DFT results

the reaction cyclo[C(CH(CH3)2)CH2CH2CH(CH3)CHCH]* → cyclo[C(CH(CH3)2)CH2CH2C(CH3)CHCH]* + H* on Ru(10-11) | rev-vdW-DF2 | stretched C-H bond length in the TS geometry (bond breaking): 1.55 Å | ν‡ (magnitude of the imaginary frequency, fixed slab): 826 cm⁻¹ | net atomic Bader charges summed over the adsorbate in the transition state: -0.37 e | zero-point vibrational energy correction to the forward reaction barrier: -0.11 eV
surface step Mo(CH$_2$CHCH$_2$)* + O* → Mo(CH$_2$CCH$_2$)* + OH* on the (321) face of molybdenum | rev-vdW-DF2 | stretched C-H bond length in the TS geometry (bond breaking): 1.46 Å | d(H–O) at the transition state for the incipient bond: 1.23 Å | ν‡ (magnitude of the imaginary frequency, fixed slab): 1441 cm⁻¹ | net atomic Bader charges summed over the adsorbate in the transition state: -1.42 e | zero-point vibrational energy correction to the forward reaction barrier: -0.16 eV
reaction Rh(cod)(Cp)* → Rh(cyclo[CH2CH2CHCHCH2CHCHCH])(Cp)* + H* on Rh(111) precovered with 5.1 H per nm², 1.57 nm² cell, cod: 1,5-cyclooctadiene | rev-vdW-DF2 | stretched C-H bond length in the TS geometry (bond breaking): 1.53 Å | ν‡ (magnitude of the imaginary frequency, fixed slab): 829 cm⁻¹ | net atomic Bader charges summed over the adsorbate in the transition state: 0.18 e | zero-point vibrational energy correction to the forward reaction barrier: -0.15 eV
surface step Ir(CH$_2$CHCH$_2$)$_3$* + O* → Ir(CH$_2$CHCH$_2$)$_2$(CH$_2$CCH$_2$)* + OH* on the (111) face of iridium | rev-vdW-DF2 (remark: a lower path, on which other bonds change too, may exist) | stretched C-H bond length in the TS geometry (bond breaking): 1.32 Å | d(H–O) at the transition state for the incipient bond: 1.39 Å | ν‡ (magnitude of the imaginary frequency, fixed slab): 1174 cm⁻¹ | net atomic Bader charges summed over the adsorbate in the transition state: -0.39 e | zero-point vibrational energy correction to the forward reaction barrier: -0.11 eV